Calculated properties

Compound	System	Theory	Remark	Result
Ca/Ti co-substituted wurtzite AlN with cation-site fractions of 4.17% Ca and 4.17% Ti	stress-free, one Al44Ca2Ti2N48 SQS, most favourable unconstrained ferroelectric reversal path identified in a cell of 48 f.u.	LDA	not checked against measurements	transition-state energy for polarization switching, relative to the initial polar state 81.9 meV per formula unit
B/Lu co-substituted wurtzite AlN with cation-site fractions of 8.33% B and 8.33% Lu	stress-free, one Al40B4Lu4N48 SQS, homogeneous ferroelectric reversal along the path through the layered-hexagonal nonpolar reference	r²SCAN	not checked against measurements	transition-state energy for polarization switching, relative to the initial polar state 269.0 meV per formula unit; E_reversed − E_initial (dopants fixed in place) -11.2 meV per formula unit; half of the polarisation reversal 2P_s along the c-axis 132.3 μC/cm2
polar orthorhombic HfO2 (No. 29) with Sr on 6.25% of cation sites, filling adjacent cation planes perpendicular to the b axis one after another, and compensating vacancies on 3.12% of O sites	Pbcm-mediated uniform switching, O displaced through the metal planes, Hf30Sr2O62 supercell, no external stress	r²SCAN	not checked against measurements	transition-state energy for polarization switching, relative to the initial polar state 209.5 meV per formula unit; E_reversed − E_initial (dopants fixed in place) -0.1 meV per formula unit; half of the polarisation reversal 2P_s along the c-axis 66.1 μC/cm2
cation-deficient wurtzite ZnO with 2.08% of cation sites vacant to compensate Ti on 2.08% of cation sites	stress-free, one Zn46TiO48 SQS, homogeneous ferroelectric reversal along the path through the layered-hexagonal nonpolar reference	r²SCAN	not checked against measurements	transition-state energy for polarization switching, relative to the initial polar state 99.4 meV per formula unit; E_reversed − E_initial (dopants fixed in place) 0.0 meV per formula unit; half of the polarisation reversal 2P_s along the c-axis 84.3 μC/cm2
polar Pca2₁ Hf0.5Zr0.5O2 containing Sc on 6.25% of cation sites together with compensating O-site vacancies on 1.56% of O sites	(111) epitaxial film, +2% biaxial strain, alloy modeled by one Hf15Zr15Sc2O63 SQS, polarization reversal of 32 formula units along the lowest path found without constraints	r²SCAN	not checked against measurements; the path passes a structure below both polar states	transition-state energy for polarization switching, relative to the initial polar state 21.8 meV per formula unit
polar orthorhombic (Pca21) HfO2 with Cd on 9.38% of the cation sites and compensating vacancies on 4.69% of the O sites	stress-free, one quasi-random Hf29Cd3O61 cell, uniform polarization reversal with oxygen crossing the cation planes, through Pbcm	r²SCAN	not checked against measurements; includes an atom's hop to another site	transition-state energy for polarization switching, relative to the initial polar state 180.5 meV per formula unit; E_reversed − E_initial (dopants fixed in place) 25.3 meV per formula unit; half of the polarisation reversal 2P_s along the c-axis 69.8 μC/cm2
Mg/Si co-substituted wurtzite AlN with cation-site fractions of 25% Mg and 25% Si	stress-free, one Al24Mg12Si12N48 SQS, most favourable unconstrained ferroelectric reversal path identified in a cell of 48 f.u.	r²SCAN+rVV10	not checked against measurements	transition-state energy for polarization switching, relative to the initial polar state 94.9 meV per formula unit
polar Pca2₁ HfO2 containing Be on 6.25% of cation sites together with compensating O-site vacancies on 3.12% of O sites	stress-free, one Hf30Be2O62 SQS, most favourable unconstrained ferroelectric reversal path identified in a cell of 32 f.u.	LDA	not checked against measurements	transition-state energy for polarization switching, relative to the initial polar state 37.2 meV per formula unit